HSE06 run on tetragonal HgZnTe2 (P-4m2, no. 115) finished: computed E_g^dir = 0.90 eV
r2SCAN run on rhombohedral Y2Fe17C3 (R-3m, no. 166) finished: shear modulus of elasticity = 82 GPa, E = 209 GPa
r2SCAN run on trigonal NaB2AsO6 (P-31c, no. 163) finished: theoretical density = 3.64 g/cm^3, energy above the convex hull of competing phases = 34 meV atom⁻¹, crystal binding energy relative to isolated atoms = 5.41 eV/atom
HSE06 run on RbPbSb (Imm2) finished: computed E_g^dir = 0.67 eV